Calculations on the reaction NiCl2 + CH3CH(CH3)OH → Ni(CH3CH(CH3)O)Cl + HCl in the gas phase with collision-limit rate theory on PW6B95-D3(BJ)//ωB97X-D3(BJ) (remark: the same calculation in ωB97M-V missed its lab check on rates; no saddle was found, and the real rate may be far lower) yield a log10 of an upper bound on the high-pressure-limit rate coefficient in cm³ molecule⁻¹ s⁻¹ at 100 °C of -16.3, a log10 of an upper bound on the high-pressure-limit rate coefficient in cm³ molecule⁻¹ s⁻¹ at 200 °C of -14.8, a log10 of an upper bound on the high-pressure-limit rate coefficient in cm³ molecule⁻¹ s⁻¹ at 300 °C of -13.9 and a log10 of an upper bound on the high-pressure-limit rate coefficient in cm³ molecule⁻¹ s⁻¹ at 400 °C of -13.2.
With RPBE, we obtain for Ru at the coherent interface of Rh(111) with Ru(0001) (one solute atom per 0.75 nm², matched at 1:1 surface cells, rotated by 0°, Ru strained by -0.6% and -0.6%) (remark: the same calculation in r2SCAN missed its lab check; an idealized interface, with no sites tried inside the Ru; the conductor would break within itself first) an effect of solute on work of separation, per solute atom, Rice-Wang (positive = cohesion-enhancing, negative = embrittling), Ru-side fracture surface carrying the solute of 1.16 eV.